Computed values

rutile GeO2 [P42/mnm], Ir_Ge center, most stable configuration of each charge state; hybrid DFT (HSE06) (remark: the supercell may bias an open shell's anisotropy; not checked against measurements); strain derivative of the defect formation energy, dE_f/dε, for biaxial tension in the (001) plane, q = +1, EF at the VBM: -32 meV/%; rate of change of formation energy with axial tensile strain, stress applied along [100] only, charge +1, electron chemical potential at the valence band maximum: -9 meV/%
HfSiO4 [I41/amd], La on Hf's site next to P on Si's site, in its lowest form at each charge; hybrid DFT (HSE06) (remark: the supercell may bias an open shell's anisotropy; not checked against measurements); strain derivative of the defect formation energy, dE_f/dε, for biaxial tension in the (001) plane, q = +1, EF at the VBM: -311 meV/%; strain derivative of the defect formation energy for uniaxial stress along [100] (tensile strain positive), charge state +1, EF at the VBM, minimum over defect orientations: -169 meV/%; maximum strain derivative of the defect formation energy over orientations, uniaxial tension along [100], charge state +1, Fermi level at the VBM: -127 meV/%
bixbyite In2O3 [Ia-3], Mg on In's site next to Mo on In's site, in its lowest form at each charge; DD-r2SCAN (remark: the supercell may bias an open shell's anisotropy; not checked against measurements); (dE_f/dε_∥)_min over orientations, (001) biaxial strain, tension positive, q = +1, EF = E_VBM: 58 meV/%; biaxial strain coefficient of the defect formation energy ((001) plane, tensile positive), highest value over all orientations, charge state +1, Fermi energy at the valence-band edge: 108 meV/%; strain derivative of the defect formation energy for uniaxial stress along [110] (tensile strain positive), charge state +1, EF at the VBM, minimum over defect orientations: 8 meV/%; maximum strain derivative of the defect formation energy over orientations, uniaxial tension along [110], charge state +1, Fermi level at the VBM: 39 meV/%
zinc-blende ZnS [F-43m], Na on Zn's site next to a vacancy of Zn, in its lowest form at each charge; hybrid DFT (HSE06) (remark: the pair may not be bound; not checked against measurements); (dE_f/dε_∥)_min over orientations, (001) biaxial strain, tension positive, q = -3, EF = E_VBM: -33 meV/%; biaxial strain coefficient of the defect formation energy ((001) plane, tensile positive), highest value over all orientations, charge state -3, Fermi energy at the valence-band edge: -12 meV/%; strain derivative of the defect formation energy for uniaxial stress along [110] (tensile strain positive), charge state -3, EF at the VBM, minimum over defect orientations: -22 meV/%; maximum strain derivative of the defect formation energy over orientations, uniaxial tension along [110], charge state -3, Fermi level at the VBM: -1 meV/%
beta-Si3N4 [P63/m], (Ti_Si + Si_N) complex, most stable configuration of each charge state; DD-r2SCAN (remark: the supercell may bias an open shell's anisotropy; not checked against measurements); slope of the defect formation energy versus biaxial strain in the (001) plane (tensile positive) for charge state 0: -351 meV/%; strain derivative of the defect formation energy for uniaxial stress along [100] (tensile strain positive), charge state 0, minimum over defect orientations: -128 meV/%; strain derivative of the defect formation energy for uniaxial stress along [100] (tensile strain positive), charge state 0, maximum over defect orientations: -86 meV/%
beta-Ga2O3, (Sn_Ga + Fe_Ga) complex, most stable configuration of each charge state; DD-r2SCAN (remark: the supercell may bias an open shell's anisotropy; not checked against measurements); slope of the defect formation energy versus biaxial strain in the (001) plane (tensile positive) for charge state 0: -199 meV/%; strain coefficient of the formation energy for uniaxial stress along [100], tension positive, charge state q = 0: -32 meV/%
alpha-Al2O3 [R-3c], interstitial Ag, in its lowest form at each charge; hybrid DFT (HSE06) (remark: the same atoms are lower as another defect; the supercell may bias an open shell's anisotropy; not checked against measurements); strain derivative of the defect formation energy, dE_f/dε, for biaxial tension in the (001) plane, q = +3, EF at the VBM: -117 meV/%; rate of change of formation energy with axial tensile strain, stress applied along [100] only, charge +3, electron chemical potential at the valence band maximum: -41 meV/%
cubic Y2O3 [Ia-3], vanadium on the Y site, most stable configuration of each charge state; DFT (r2SCAN) (remark: the supercell may bias an open shell's anisotropy; not checked against measurements); (dE_f/dε_∥)_min over orientations, (001) biaxial strain, tension positive, q = +1, EF = E_VBM: 111 meV/%; biaxial strain coefficient of the defect formation energy ((001) plane, tensile positive), highest value over all orientations, charge state +1, Fermi energy at the valence-band edge: 147 meV/%; strain derivative of the defect formation energy for uniaxial stress along [110] (tensile strain positive), charge state +1, EF at the VBM, minimum over defect orientations: 41 meV/%; maximum strain derivative of the defect formation energy over orientations, uniaxial tension along [110], charge state +1, Fermi level at the VBM: 59 meV/%
MgO [Fm-3m], (V_O + Ga_Mg) complex, most stable configuration of each charge state; DFT (r2SCAN) (remark: the supercell may bias an open shell's anisotropy; not checked against measurements); lowest (most negative or least positive) strain derivative of the formation energy among defect orientations, (001) biaxial tension, q = 0: -136 meV/%; largest (most positive or least negative) strain derivative of the formation energy among defect orientations, (001) biaxial tension, q = 0: -82 meV/%; strain derivative of the defect formation energy for uniaxial stress along [110] (tensile strain positive), charge state 0, minimum over defect orientations: -65 meV/%; strain derivative of the defect formation energy for uniaxial stress along [110] (tensile strain positive), charge state 0, maximum over defect orientations: -39 meV/%
monoclinic HfO2 [P21/c], Al on Hf's site next to interstitial Cu, in its lowest form at each charge; DFT (r2SCAN) (remark: the supercell may bias an open shell's anisotropy; not checked against measurements); strain derivative of the defect formation energy, dE_f/dε, for biaxial tension in the (001) plane, q = +1, EF at the VBM: 73 meV/%; rate of change of formation energy with axial tensile strain, stress applied along [100] only, charge +1, electron chemical potential at the valence band maximum: 14 meV/%
zircon (ZrSiO4), (La_Zr + F_O) complex, most stable configuration of each charge state; hybrid DFT (HSE06) (remark: the supercell may bias an open shell's anisotropy; not checked against measurements); strain derivative of the defect formation energy, dE_f/dε, for biaxial tension in the (001) plane, q = +1, EF at the VBM: -261 meV/%; strain derivative of the defect formation energy for uniaxial stress along [100] (tensile strain positive), charge state +1, EF at the VBM, minimum over defect orientations: -152 meV/%; maximum strain derivative of the defect formation energy over orientations, uniaxial tension along [100], charge state +1, Fermi level at the VBM: -98 meV/%